YBi2Cu2O4Te2 (space group I4/mmm) by r2SCAN+rVV10 -> formation energy per atom -1.51 eV atom⁻¹
Li2Ni3RhO8 (space group C2/m) by r2SCAN+U -> formation energy per atom -1.26 eV atom⁻¹
FeBi2YO6 (space group R3) by r2SCAN+U -> formation energy per atom -2.04 eV atom⁻¹
MnSiB2O6 (space group R-3) by r2SCAN+U -> formation energy per atom -2.65 eV atom⁻¹
Rb3CuF7 (space group P4/mbm) by r²SCAN -> formation energy per atom -2.33 eV atom⁻¹
CdSrCsBr5 (space group C2/c) by r2SCAN+rVV10 -> formation energy per atom -1.77 eV atom⁻¹
HfMg4Y5 (space group P4/mmm) by r²SCAN -> formation energy per atom -0.03 eV atom⁻¹
La6Ru3Te (space group P21/m) by r²SCAN -> formation energy per atom -0.58 eV atom⁻¹
La6AlGe2 (space group Immm) by r²SCAN -> formation energy per atom -0.56 eV atom⁻¹
Ni3Au2Zn4 (space group C2/m) by r²SCAN -> formation energy per atom -0.16 eV atom⁻¹
PuRh2Li3S6 (space group C2/m) by r²SCAN -> formation energy per atom -1.26 eV atom⁻¹
K2PaV2O7 (space group C2/m) by r2SCAN+U -> formation energy per atom -2.76 eV atom⁻¹
ZnPtSc2 (space group P4/mmm) by r²SCAN -> formation energy per atom -0.88 eV atom⁻¹
Rh6Ca3Ge5 (space group Pmmn) by r²SCAN -> formation energy per atom -0.79 eV atom⁻¹
orthorhombic CuGeO3 by r2SCAN+U+rVV10 -> formation energy per atom -1.45 eV atom⁻¹
K6BaI8 (space group Fm-3m) by r2SCAN+rVV10 -> formation energy per atom -1.75 eV atom⁻¹